DFT results

r2SCAN + Boltzmann transport with a constant mean free path predicts that L12 AlPt3 (r2SCAN structure) (remark: not checked against measurements; the lattice has imaginary phonons at 295 K in one or more functionals) has a transverse Lorentz-force magnetoresistance Δρ/ρ (mean over three axes, B × MFP = 100 T nm) of 0.65 %, a transverse Lorentz-force magnetoresistance Δρ/ρ (mean over three axes, B × MFP = 1000 T nm) of 30 %, an orbital Δρ/ρ (B ∥ I, three-axis average, Bℓ = 100 T nm) of 0.46 % and an orbital Δρ/ρ (B ∥ I, three-axis average, Bℓ = 1000 T nm) of 21 %.
r²SCAN gives Y,Ga-codoped t-ZrO2 (P42/nmc) with 3.12% Y and 3.12% Ga on the cation sublattice and 1.56% of O sites vacant for charge compensation (stress-free, one quasi-random Zr30YGaO63 cell) (remark: not checked against measurements) a one third of the trace of the optical dielectric tensor of 5.00.
ωB97M-V/SMD//B3LYP-D4 predicts that Ge–F bond cleavage in Ge(OH)3-F by OH⁻ in aqueous solution (3 further explicit waters, etchant at 1 mol/L, associative path) (remark: this method missed its lab check) has a largest free energy barrier at 25 °C measured from the reactants or any preceding minimum of 25.6 kJ mol⁻¹ and a base-10 logarithm of the per-bond Eyring rate in s⁻¹ at 25 °C and an etchant concentration of 1 mol L⁻¹ of 8.3.
r²SCAN predicts that an O atom (bonded to 4 In; 2.99 Å from the defect) at an O vacancy holding one H (charge -1; as H on metal; the missing O was bonded to 3 In; nearest metals In at 2.1 Å, In at 2.2 Å, In at 2.4 Å, Ga at 2.9 Å and In at 3.5 Å) in amorphous In-Ga-Zn oxide (In:Ga:Zn = 10:1:1) (remark: such values missed their lab check; a learned potential made the glass; it may ionize in a larger cell; metals trap two of the electrons, and in HSE06 such forms are almost never as stable as charge +1; includes a lasting rearrangement of the glass) has a ¹⁷O quadrupole coupling constant (C_Q) of 1.19 MHz and a quadrupolar asymmetry parameter ηQ of 0.55.
optB88-vdW on rev-vdW-DF2 geometries predicts that an ordered monolayer of the phosphonic acid C18H39O3P (R-PO(OH)2 → RPO3H* + H*, R = octadecyl, H* on a surface anion) on bare (101) surface of anatase TiO2 (remark: not checked against measurements; a small difference, which magnifies errors; at one density or more, protons moved, so the layer isn't quite the equation's product) has a differential reaction energy per molecule from 3.45 to 5.17 molecules/nm² (negative = favorable) of -3.7 eV.
r2SCAN+rVV10 predicts that the 180° domain wall on (010) in polar orthorhombic (Pca21) ZrO2 (with the tetragonal pattern reversed and the polar layers shifted by half a cell, strained across the polar axis by -3% along a and 0% along b) (remark: not checked against measurements) has a σDW of 318.9 mJ/m², a ΔP across the domain wall with O confined to its cation tetrahedron of 115.8 μC/cm2 and an expansion perpendicular to the domain wall of 2 pm.
r²SCAN predicts that Mg at the Cu(111)/α-Al2O3(0001) coincidence interface with Al-terminated α-Al2O3 (substituting on the most compressed Cu site, one solute atom per 0.72 nm², matched at 13:4 surface cells, rotated by 13.9°, Al2O3 strained by -4.2% and -4.2%) (remark: not checked against measurements; an idealized interface, with no sites tried inside the Al2O3; the cell's two interfaces act on each other across the thin layer) has a segregation energy ΔE_seg from a bulk Cu substitutional site (negative if bound) of -2.13 eV.
r2SCAN on r2SCAN+rVV10 geometries predicts that intact adsorbed 1,3-dimethylimidazol-2-ylidene on adsorbate-free Cu(111) (coverage 1.14 per nm²) has a post-adsorption work function φ of 2.83 eV.